| compound | symmetry | system | functional | remark | result |
|---|---|---|---|---|---|
| Cu–Xe pair (neutral atoms, isolated) | - | zero of energy at infinitely separated atoms, lowest electronic state obtained | scalar-relativistic r²SCAN | not checked against measurements | interatomic potential at 0.7 Å 733.2 eV; interatomic potential at 0.8 Å 443.1 eV; interatomic potential at 0.9 Å 268.1 eV; interatomic potential at 1 Å 164.2 eV; interatomic potential at 1.1 Å 102.8 eV; interatomic potential at 1.2 Å 65.64 eV |
| InGaZnO4 (R3m) with Ti on 11.1% of the In sites (1.4×10²¹ cm⁻³) | - | crystal with Ga and Zn in separate layers, periodic array of neutral dopants, at the undoped r2SCAN lattice, site symmetry m | r2SCAN meta-GGA | not checked against measurements; the cell's shape limits the site symmetry | mean Ti nearest-neighbour bond length 2.066 Å; min. NN distance of Ti 2.046 Å; maximum nearest-neighbor (NN) distance d_max of Ti 2.089 Å; Ti off-center displacement 0.02 Å; avg. NN bond length of the replaced host atom (undoped) 2.188 Å |
| α-cristobalite SiO2(101) with 4.9 single silanols per nm² | - | loss peak (mostly the O-H stretch of weakly hydrogen-bonded OH bonded to Si; the higher in wavenumber of 2 such) in the infrared difference spectrum (after less before, reacting groups only, field normal to the surface, 20 cm-1 line width) of the step O-MoCl4* + H2O → O-MoCl3(OH)* + HCl (earlier: MoCl5 binds at O-H and loses Cl as HCl), 1.6 nm² cell | r²SCAN+rVV10 | such values missed their lab check in r2SCAN+rVV10; the product may have lower forms | harmonic frequency 3696 cm⁻¹ |
| β-Si3N4 | P63/m | Ti on Si's site next to a vacancy of N, charge 0, spin 1/2, on the N site with 3 Si at a mean 1.73 Å, about Cs symmetry, nucleus: Si with 3 N at 1.75 Å, 2.77 Å from the atom with the most spin | r²SCAN on HSE06 geometries | - | site spin magnetisation (Voronoi-cell integration) 0.108 electrons |
| gas-phase reaction Cr(C6H6)2 → Cr(C6H6) + C6H6 | - | - | PBE0-D3(BJ) | - | length of the Cr-C bond to the dissociating ligand before dissociation 2.125 Å; total Wiberg-Mayer bond index to the leaving ligand 1.94; net Bader charge on the leaving group in the reactant -0.49 e; electronic dissociation energy to unrelaxed fragments 342 kJ/mol |
| Al(N(CH3)3) adsorbed on W(110) | - | - | r²SCAN+rVV10//rev-vdW-DF2 | the same calculation in rev-vdW-DF2 missed its lab check | formation energy w.r.t. Al(s) + CH4(g) + NH3(g) + H2(g) 0.50 eV |
| Si(001)-(2×1):H with one P atom in the nearest like top-layer position not directly bonded to the reaction site, which is itself not part of the H coverage | - | reaction SiHCl3(g) → SiHCl2* + Cl* (dissociative adsorption) at the two atoms of one dimer (bare Si and bare Si), no H bonded to P, surface unit cell of 2.36 nm² | RPBE//r²SCAN+rVV10 | not checked against measurements | E_ads of the unreacted molecule (negative = bound) 0.12 eV; reaction energy relative to the separated reactants -1.54 eV |
| amorphous Ga2O3 | - | O atom (bonded to 2 Ga; to 3 Ga without the defect; 2.88 Å from the defect) at an O vacancy holding one H (charge -1; as H on metal; the missing O was bonded to 3 Ga; nearest metals Ga at 1.6 Å, Ga at 1.9 Å, Ga at 2.4 Å, Ga at 3.2 Å and Ga at 3.5 Å) | LAK on r²SCAN geometries | such values missed their lab check; a learned potential made the glass; metals trap two of the electrons, and in HSE06 such forms are almost never as stable as charge +1 | ¹⁷O quadrupolar coupling constant C_Q 5.38 MHz |
| the gas-phase addition MoO2Cl2 + N2H4 → MoO(NH2NH)(OH)Cl2 | - | - | ωB97X-D3(BJ) | - | internuclear distance R(H-N) of the ruptured bond in the reaction product 3.30 Å; Mayer bond index for the cleaved H-N bond in the product 0.00; length of the newly formed Mo–N bond in the product 1.97 Å; Mo–N Mayer bond order in the product (new bond) 1.55; length of the newly formed H–O bond in the product 0.97 Å; H–O Mayer bond order in the product (new bond) 0.94 |
| cobalt disilicide | Fm-3m | freestanding 1.32-nm-diameter nanowire oriented along the [110] direction, modeled as a periodic Co14Si27 cell of 41 atoms | r2SCAN meta-GGA | not checked against measurements; magnetic here, unlike the bulk, perhaps spuriously | per-atom excess energy E_exc vs. bulk (0 K, extra atoms vs. Co metal) 0.474 eV atom⁻¹; excess energy normalised by nominal surface area (T = 0 K, extra atoms referred to cobalt metal) 2.00 J/m2 |
| gas-phase ligand exchange MoO2(acac)2 + AlH3 → MoH(O)2(acac) + AlH2(acac) | - | acac: acetylacetonate | transition-state theory with Eckart tunneling on PW6B95-D3(BJ)//ωB97X-D3(BJ) | not checked against measurements; in ωB97M-V at 300 °C it's limited by collisions, so only an upper bound; overstated, as the saddle lies below the reactants; a second search found a slower path, over a saddle | log10(k_∞/cm³ molecule⁻¹ s⁻¹) at 100 °C -9.4; log10(k_∞/cm³ molecule⁻¹ s⁻¹) at 200 °C -9.3; log10(k_∞/cm³ molecule⁻¹ s⁻¹) at 300 °C -9.3; log10(k_∞/cm³ molecule⁻¹ s⁻¹) at 400 °C -9.6 |
| iPr-dad adsorbed on Ni/Si-terminated NiSi(111) | - | iPr-dad: 1,4-diisopropyl-1,4-diazabutadiene | detailed balance with unit sticking on RPBE//rev-vdW-DF2 | the same calculation in rev-vdW-DF2 missed its lab check on binding energies; the surface itself rearranges | base-10 logarithm of the desorption rate constant in s⁻¹ at 200 °C 7.7; base-10 logarithm of the desorption rate constant in s⁻¹ at 300 °C 9.9; base-10 logarithm of the desorption rate constant in s⁻¹ at 400 °C 11.5 |
| amorphous Ta2O5 film surface with an areal OH density of 4.7/nm² | - | reaction O-H* + HfCl4 → O-HfCl3* + HCl at a full inhibitor layer of ethanol (bound by EtOH + OH* → C2H5O* + H2O; 4.7 per nm²), less one molecule per cell,, lateral cell area 1.27 nm², under 10 Pa of gas | transition-state theory on HSE06-D3(BJ)//r²SCAN+rVV10 | not checked against measurements; one patch of a glass that a learned potential made; the slab has a lower form; with estimated vibrations | Arrhenius activation energy at 250 °C, relative to the adsorbed state 0.33 eV; log10 of the rate constant from the adsorbed state in s⁻¹ at 250 °C 9.9; common logarithm of the rate coefficient for the reverse process (per second) at 250 °C 8.0; log10 of the fraction of impinging molecules that react at 250 °C 0.0 |
| initially bare Si(100), with buckled dimers (p(2×2)), then modified (added HF: 1.7 per nm²) | - | recoil ejection of F from the surface, kick along the outward normal to the F atom, which has 1 F-Si bond to the surface and is outermost, 1.18 nm² cell at 0 K, one trajectory after a recoil of 6.825 eV | r²SCAN molecular dynamics | - | peak retarding force on the recoiling fluorine atom 3.89 eV/Å; height of the F atom above its initial position when the force peaks 0.45 Å; ejection angle from the surface normal as the F clears the surface 17 degrees; lateral kinetic energy of the F atom as it clears the surface 0.08 eV; lattice kinetic energy as the departing F atom clears the slab 0.30 eV; max. displacement in the slab as the F gets clear 0.50 Å |
| complex of one H2 molecule with a free-standing hexagonal BN monolayer whose pore (one missing six-atom ring) is lined by 6 H atoms, one per rim atom | - | - | transition-state theory on HSE06-D3(BJ) on r²SCAN+rVV10 geometries | not checked against measurements; rough, by a factor of ten or more; no tunnelling | log10(rate/s⁻¹) for single-pore barrier crossing from the gas (p = 1 bar, T = 25 °C) -5.3; log10(rate/s⁻¹) for single-pore barrier crossing from the gas (p = 1 bar, T = 400 °C) 1.8 |
| cubic PtAl2 | Fm-3m | substitutional chlorine on the aluminum site | r²SCAN + defect scattering theory | not checked against measurements; spin-orbit coupling would change it | residual resistivity per atomic percent in the dilute limit 11.2 μΩ cm per at.% |
| corundum (aluminium oxide) | - | arsenic-for-aluminum substitution (As(Al)), charge -3, spin 1/2, about C1 symmetry, nucleus: Al with 6 O at 1.85 to 2.02 Å, 2.67 Å from the atom with the most spin | HSE06 hybrid DFT | this charge is never the stable one | site spin magnetisation (Voronoi-cell integration) 0.053 electrons; atomic s spin population ρ_s (PAW sphere) 0.002 electrons; PAW-sphere p spin population of the atom 0.007 electrons; N_d↑ − N_d↓ in the atom's PAW sphere 0.008 electrons |
| single Mn atom on freestanding 1H-MoSe2 monolayer with an Se divacancy formed by removing the top and bottom Se atoms of one column | - | - | rev-vdW-DF2 on r²SCAN+rVV10 geometries | not checked against measurements; the top is a crossing of two electronic states; assumes that the spin changes freely | permeation barrier across the sheet, referenced to the landing site 1.80 eV |
| a-InZnO (In:Zn = 1:2) | - | O atom (bonded to 3 In and 1 Zn; to 2 In and 2 Zn without the defect; 3.84 Å from the defect) at an O vacancy holding one H (charge +1; as H on metal; the missing O was bonded to 1 In and 3 Zn; nearest metals Zn at 1.6 Å, Zn at 2.3 Å, In at 2.3 Å, Zn at 2.9 Å and Zn at 3.6 Å) | r2SCAN meta-GGA | such values missed their lab check; a learned potential made the glass; includes a lasting rearrangement of the glass | ¹⁷O quadrupolar coupling constant C_Q 2.18 MHz; η_Q 0.56 |
| HfO2 (polar orthorhombic, Pca2_1) co-doped with Gd on 3.12% and Sc on 3.12% of cation sites, with charge-compensating vacancies on 1.56% of the O sublattice | - | zero stress, one Hf30GdScO63 special quasirandom structure (SQS) | HSE06 hybrid DFT | - | average clamped static dielectric constant 20.7; static relative permittivity ε_r along the long axis a at constant strain 18.3; strain-clamped static dielectric constant ε_bb 22.1; static dielectric constant parallel to the polarization axis c at constant strain 21.8 |
| a 6-atom Ni cluster on monolayer MoSe2 | - | lowest form found, unreacted with the surface | rev-vdW-DF2 | the same calculation in r2SCAN+rVV10 missed its lab check; rests on an intact structure that is metastable against reacting with the surface | detachment energy of one atom to an isolated adatom 0.39 eV; energy required to break up into separate 4- and 2-atom clusters on the surface 0.64 eV; energy required to break up into separate 3- and 3-atom clusters on the surface 0.70 eV |
| B–Zn pair (neutral atoms, isolated) | - | zero of energy at infinitely separated atoms, lowest electronic state obtained | scalar-relativistic PBE0 | not checked against measurements | interatomic potential at 1.4 Å 4.314 eV; interatomic potential at 1.5 Å 2.604 eV; interatomic potential at 1.6 Å 1.522 eV; interatomic potential at 1.8 Å 0.097 eV; interatomic potential at 2 Å -0.429 eV |
| a-InGaZnO (In:Ga:Zn = 1:2:1) | - | In atom (neighbours O at 2.09, 2.13, 2.14, 2.20 and 2.27 Å; nearest metal Zn at 3.22 Å; 3.78 Å from the defect) at an O vacancy (charge +1; the missing O was bonded to 3 In and 1 Ga; nearest metals In at 2.4 Å, In at 2.4 Å, In at 2.6 Å, Ga at 2.9 Å and Zn at 3.1 Å) | r2SCAN meta-GGA | a learned potential made the glass; it may ionize in a larger cell; this form is never the stable one in HSE06 | s contribution to the local spin moment in the PAW sphere 0.004 electrons; atomic p spin population (PAW sphere) 0.000 electrons; d component of the site-projected spin magnetisation (PAW sphere) 0.000 electrons |
| Si32P4O74 model of phosphosilicate glass with one phosphorus atom per eight silicon atoms | - | reaction P=O + HF → P(F)-OH of one molecule with one P=O bond, at one 1.46 Å bond picked as typical, with the attacked P bonded to 4 O, and the double bond's O to 1 P | r²SCAN on r²SCAN+rVV10 geometries | barely checked against measurements; the glass is a bond-switching model; probably about 0.2 eV too low, to judge by coupled cluster on molecules | transition-state energy relative to the gas-phase molecule and pristine glass 0.68 eV; activation energy relative to the molecule's lowest-energy state next to the bond 1.17 eV |
| HF2⁻-induced silicon–oxygen bond cleavage in SiF3–OB(OH)3⁻ (a molecular model of borosilicate glass) in aqueous medium | - | associative attack at 1 molar etchant, with 3 more water molecules included explicitly | ωB97M-V/C-PCM//B3LYP-D4 | this method missed its lab check; continuum solvation is poor at so high a charge | activation free energy at 25 °C (largest rise from the reactants or any earlier minimum) 37.4 kJ/mol; log10(k_Eyring/s⁻¹) per bond at 25 °C with 1 mol/L etchant 6.2 |
| Fe–Cu pair (neutral atoms, isolated) | - | zero of energy at infinitely separated atoms, lowest electronic state obtained | scalar-relativistic CCSD(T) | not checked against measurements | interatomic potential at 0.25 Å 8051.5 eV; interatomic potential at 0.3 Å 5208.3 eV; interatomic potential at 0.35 Å 3558.3 eV; interatomic potential at 0.4 Å 2484.2 eV; interatomic potential at 0.45 Å 1700.3 eV; interatomic potential at 0.5 Å 1186.6 eV |
| gaseous Ni(tfac)2 | - | tfac: trifluoroacetylacetonato | PBE0-D3(BJ) | a ground state's spin is unsure | central-atom-to-ligand Ni-O distance 1.859 Å; intrinsic atomic orbital partial charge on the central nickel 1.12 e; QTAIM charge on the central Ni 1.20 e |
| aqueous conversion of [Ba(H2PO4)(H2O)8]⁺ (tricapped trigonal prismatic, singlet, ligand bound by 1 phosphoryl O, protonated at phosphoryl O ×2) to [Ba(H2PO4)(H2O)8]⁺ (tricapped trigonal prismatic, singlet, ligand bound by 1 phosphoryl OH, protonated at coordinated phosphoryl O and phosphoryl O) | - | ligand, in any protonation state: phosphate | PBE0-D3(BJ)/SMD//B3LYP-D4 with no outer waters | not checked against measurements | standard Gibbs free energy change at 25 °C -3.2 kJ/mol |
| ZnEt2 adsorbed on bare Cu2O(111) | - | molecularly adsorbed at 0.81 per nm² | ωB97M-V//r²SCAN+rVV10 | not checked against measurements; at best metastable, as a reacted form is lower in r2SCAN+rVV10 | binding energy to the surface (negative if bound) -1.90 eV |
| bare AlN(10-10) | - | C atom (bonded to 3 H and Si; C-Si 1.85 Å) of intact adsorbed SiMe2(NMe2)2, coverage 1.08 per nm² | r²SCAN+rVV10 | at best metastable, as a reacted form is lower | bonded C–H distance 1.09 Å; height along the surface normal, measured from the adsorbate-free slab's topmost heavy atom 2.9 Å |
| gas-phase reaction Si(OCH3)3(CH2CH2CH3) + Si(CH3)(OSiH3)3 → Si(CH3)(OCH3)2(CH2CH2CH3) + Si(OCH3)(OSiH3)3 | - | second reactant: a molecular model of a methyl; surface modeled: a low-k organosilicate | r²SCAN-D4//ωB97X-D3(BJ) | not checked against measurements | molar reaction enthalpy Δ_rH at T = 298 K 4.5 kJ/mol |
| Ru2Si | Pnma | interstitial silicon (Si(i)) | r²SCAN + transition-state theory with r²SCAN vibrations | this method missed its lab check on diffusion in compounds; a lower path may exist | log10 of the defect diffusion coefficient along the a axis in cm²/s at 300 °C -10.7 |